Calculated properties

Formula & Case & Functional & Remark & Result \\
\hline
Si–Si bond cleavage by water in the Si cluster model SiH2(OH)-SiH3 in the aqueous phase & alternative associative route rather than the lowest found, in neat water with 3 additional explicit waters & LC-ωPBE-D3(BJ)/SMD//B3LYP-D4 & this method missed its lab check & largest free energy barrier at 25 °C measured from the reactants or any preceding minimum 122.3 kJ mol⁻¹ \\
Si-Si oxidation in the SiH2(SiH3)-SiH3 silicon cluster model by H2O2(aq) & 3 additional explicit waters, etchant concentration 1 mol L⁻¹, via a stepwise oxidation mechanism, not the lowest route located & r2SCAN-D4/SMD//B3LYP-D4 & this method missed its lab check & largest free energy barrier at 25 °C measured from the reactants or any preceding minimum 93.9 kJ mol⁻¹ \\
H3PO4-aided B-O hydrolysis step in the aqueous etching of borosilicate glass (cluster model B(OH)F-OSi(OH)3) & 3 additional explicit H₂O, etchant at 1 mol L⁻¹, alternative pathway (associative) rather than the lowest found & ωB97M-V/SMD//B3LYP-D4 & this method missed its lab check & largest free energy barrier at 25 °C measured from the reactants or any preceding minimum 58.7 kJ mol⁻¹ \\
ring-opening reaction between aqueous HF2⁻ and the strained-SiO2 model compound SiF2O(SiH2O) via Si–O scission at SiF2-O & 3 additional explicit H₂O, etchant at 1 mol L⁻¹, alternative pathway (associative) rather than the lowest found & ωB97M-V/SMD//B3LYP-D4 & this method missed its lab check; rough, as a constrained structure stands in for a saddle & largest free energy barrier at 25 °C measured from the reactants or any preceding minimum 32.3 kJ mol⁻¹ \\
Ga–P bond cleavage in Ga(OH)2(H2O)-PH2 (GaP cluster model) by acetic acid in aqueous solution & explicit solvation by 3 extra H2O, etchant conc. 1 M, alternate mechanism to the lowest found, via initial addition of the new ligand to the metal & LC-ωPBE-D3(BJ)/SMD//B3LYP-D4 & this method missed its lab check; the metal has fewer neighbors than in many solids, so may react far more easily than its film; the metal may hold too few waters; ωB97M-V's barriers on metals are below measured ones & largest free energy barrier at 25 °C measured from the reactants or any preceding minimum 65.0 kJ mol⁻¹ \\
cleavage of the Y–O bond of the yttrium silicate cluster model Y(OH)2(H2O)-OSi(OH)3 by HF2⁻ in water & 3 additional explicit water molecules, 1 M etchant, pathway in which the metal first binds the incoming group & PBE0-D3(BJ)/SMD//B3LYP-D4 & this method missed its lab check; the metal has fewer neighbors than in many solids, so may react far more easily than its film; the metal may hold too few waters; ωB97M-V's barriers on metals are below measured ones; forms with a further bridge, which can be much lower, were left out & largest free energy barrier at 25 °C measured from the reactants or any preceding minimum 36.9 kJ mol⁻¹; log10 of the per-bond transition state theory rate in s⁻¹ at 25 °C in 1 M etchant 6.3 \\
aqueous cleavage of the Si-C bond of Si(OH)3-CH2OH (a cluster model of a low-k film, as made or after a plasma) by acid hydrolysis with H3O⁺ & 3 additional explicit H₂O, etchant at 1 mol L⁻¹, alternative pathway (associative) rather than the lowest found & ωB97M-V/SMD//B3LYP-D4 & this method missed its lab check; probably too high, as the hydronium must stay beside the bond & largest free energy barrier at 25 °C measured from the reactants or any preceding minimum 197.1 kJ mol⁻¹ \\
aqueous cleavage of the Ge-F bond of [GeF5-F]²⁻ by OH⁻ & reactants plus 3 explicit H2O, etchant conc. 1 M, dissociative mechanism & ωB97M-V/SMD//B3LYP-D4 & this method missed its lab check; continuum solvation is poor at so high a charge; rough, as its top isn't a saddle & largest free energy barrier at 25 °C measured from the reactants or any preceding minimum 142.7 kJ mol⁻¹; log10 of the per-bond transition state theory rate in s⁻¹ at 25 °C in 1 M etchant -12.2; log_10 of the per-bond second-order Eyring rate constant (M⁻¹ s⁻¹) at 25 °C in the dilute limit -12.2 \\